According to r2SCAN, Na2Mn2S3 (C2/c) has an average Bader charge of Na of 0.86 e, an average Bader charge of Mn of 1.15 e and an average Bader charge of S of -1.34 e.
According to r2SCAN, PdCu2Sn4 (R-3m) has a N(E_F) with SOC of 0.35 per eV per atom.
At the r2SCAN level, Sc2IrGe2 (P4/mbm) shows a N(E_F) with SOC of 0.54 per eV per atom.
According to r2SCAN, Sr2Ag5Zn5 (Pmmm) has a reflectivity at 450 nm of 66 %, a reflectivity at 550 nm of 75 %, a reflectivity at 633 nm of 77 % and a reflectivity at 650 nm of 78 %.
According to r2SCAN+rVV10, C5H8N2O2 (Pnma) has a N 2p orbital occupancy per atom of 3.4 and a N 2p-band center vs. VBM (occupied states) of -5.20 eV.
At the r2SCAN+rVV10 level, Cs3Ho3US8 (R-3m) shows an E_f of -2.10 eV/atom.
According to r2SCAN, FeRh4CuAl2 (P4/mmm) has a volume-normalised absorption cross-section of a small spherical particle in water over 400–700 nm of 13 μm²/μm³ and a volume-normalised absorption cross-section of a small spherical particle in water over 700–1350 nm of 4.4 μm²/μm³.
According to r2SCAN+rVV10, Ba6Ge2NF (P21/c) has a G-modulus of 18.9 GPa, a Young's modulus (Y) of 48.0 GPa, a Poisson's ratio of 0.27, a mass density of 5.26 g/cm^3, a hydrostatic bulk modulus of 34.9 GPa and a universal elastic anisotropy index of 0.14.
At the r2SCAN level, Au2AgAl (I4/mmm) shows a N(E_F) with SOC of 0.25 per eV per atom.
According to r2SCAN, Ti4Ta2Nb5 (P-1) has a saturation magnetisation μ_0M_s of 0.12 T and a spin polarization ratio at the Fermi level of 11 %.
According to r2SCAN, TiAu2Zn2 (Cmcm) has a shortest Au–Zn distance of 2.68 Å, a shortest Ti–Au distance of 2.69 Å and a nearest-neighbour spacing d(Zn–Zn) of 2.70 Å.
At the r2SCAN+rVV10 level, C16H17BrClNO2 (P-1) shows a shortest H–O distance of 0.98 Å, a shortest C–H distance of 1.08 Å, a shortest C–O distance of 1.23 Å, a nearest-neighbour spacing d(C–C) of 1.33 Å, a shortest C–N distance of 1.35 Å and a shortest C–Cl distance of 1.82 Å.